Calculated properties

When substitutional selenium on the nitrogen site in β-trisilicon tetranitride (P63/m) (2c (on the threefold axis) N site, charge -1, no free-carrier scattering, 1e20 defects/cm³, averaged over directions) is calculated with r2SCAN + T-matrix and Boltzmann transport (remark: this method missed its lab check on dopants that give free carriers; the defect's scattering is probably a little low; may not be converged in the phonon mesh; this method makes the pure crystal's conductivity far too high), the excess thermal resistivity at 300 K is 8.6 m K/kW.